Calculated properties

Task: estimate the r2SCAN+rVV10 result for a near-interface Si dangling-bond defect backed by one Si and two O in SiO₂ on Si(110) (1.4 Å into the amorphous SiO2 from interface 1, total charge 0, reaction: Si• + HF → Si-F + H) (remark: one path at one site in one model; the released atom ends up bonded, not free; more than one step, with one saddle converged; not checked against measurements).
Answer: activation barrier in the forward direction 0.17 eV and E_TS − E_FS 1.35 eV

Task: estimate the HISS result for a Si dangling bond (three O back bonds) near the interface of SiO₂ with the polar faces of 4H-SiC (4.6 Å into the amorphous SiO2 from interface 1, the Si face, (0001), of 4H-SiC against SiO2, total charge 0, reaction: Si-H + H2O → Si-OH + H2) (remark: one path at one site in one model; not checked against measurements).
Answer: activation barrier in the forward direction 2.03 eV, E_TS − E_FS 2.76 eV and reaction energy -0.73 eV

Task: estimate the HISS result for ordinary oxygen site in the vicinity of the interface of amorphous SiO₂ on amorphous InGaZnO₄ (0.8 Å into the amorphous InGaZnO4 from interface 1, total charge +1, reaction: O-H → H on another O, sought towards the channel's middle) (remark: one path at one site in one model; may include a change elsewhere in the stack; not checked against measurements).
Answer: activation barrier in the forward direction 1.27 eV, E_TS − E_FS 0.41 eV and reaction energy 0.87 eV

Q: What does RPBE give for a Si dangling bond backed by two Si and one O near the SiO₂/Si₀.₇₅Ge₀.₂₅(001) interface, with the Si₀.₇₅Ge₀.₂₅ strained to Si (0.7 Å into the Si0.75Ge0.25 from interface 2, total charge 0, reaction: Si-H + H′2 → Si-H′ + HH′) (remark: one path at one site in one model; the same calculation in HSE06 missed its lab check)?
A: The activation barrier in the forward direction is 1.34 eV.